ordered YSi0.25Ge0.75 [Cm, no. 8] by GAM -> D(E) averaged from about 0.4 eV below to about 0.4 eV above E_F 0.496 states/eV per atom, energy relative to the composition-weighted average of YSi and YGe in their Cmcm forms 19.03 meV per atom
Y2CuAgC [P4/mmm] by r2SCAN -> D(E) averaged from about 0.4 eV below to about 0.4 eV above E_F 0.634 states/eV per atom
CoAgNi4Ga2 [I4/mmm, no. 139] by vdW-DF-cx -> D(E) averaged from about 0.4 eV below to about 0.4 eV above E_F 1.004 states/eV per atom, spin polarization ratio near the Fermi energy -49.73 %, largest atomic spin magnetic moment 1.429 μB
V3Zn6AlGa2 [C2/m] by r²SCAN+SOC -> D(E) averaged from about 0.4 eV below to about 0.4 eV above E_F 0.328 states/eV per atom, energy relative to the composition-weighted average of VZn2Ga and VZn2Al in their P4/mmm forms 0.781 meV per atom
LaTi2Ir2 [Fmmm, no. 69] by vdW-DF-cx -> D(E) averaged from about 0.4 eV below to about 0.4 eV above E_F 0.905 states/eV per atom
Ti3RhCo2 [P4/mmm, no. 123] by PBEsol -> D(E) averaged from about 0.4 eV below to about 0.4 eV above E_F 1.202 states/eV per atom, spin polarization ratio near the Fermi energy 2.51 %
Pt3Au6ZnHg2 [Cmm2], -2% biaxial strain in the (100) plane by r²SCAN+SOC -> D(E) averaged from about 0.4 eV below to about 0.4 eV above E_F 0.308 states/eV per atom
V2Al3 [P-1, no. 2] by HSE06 -> D(E) averaged from about 0.4 eV below to about 0.4 eV above E_F 0.242 states/eV per atom
Zr2TaRu6Al3 [Cmmm, no. 65], using the Zr2TaRu6In3 cell parameters by AM05 -> D(E) averaged from about 0.4 eV below to about 0.4 eV above E_F 0.552 states/eV per atom
Cu3Al2NiO6 [C2/m, no. 12] by HSE06 -> D(E) averaged from about 0.4 eV below to about 0.4 eV above E_F 0.075 states/eV per atom, spin polarization ratio near the Fermi energy 100 %, largest atomic spin magnetic moment 1.703 μB, energy relative to the composition-weighted average of CuNiO2 and CuAlO2 in their R-3m forms -22.53 meV per atom
Hf4IrAg [P4/mmm, no. 123] by r2SCAN -> D(E) averaged from about 0.4 eV below to about 0.4 eV above E_F 0.528 states/eV per atom, max. Γ phonon freq. (computed cell) 177.4 1/cm
In3SnGe2Sb3 [R3, no. 146] by r2SCAN -> D(E) averaged from about 0.4 eV below to about 0.4 eV above E_F 0.350 states/eV per atom, max. Γ phonon freq. (computed cell) 156.7 1/cm, energy relative to the composition-weighted average of InSnSb and InGeSb in their P3m1 forms 8.058 meV per atom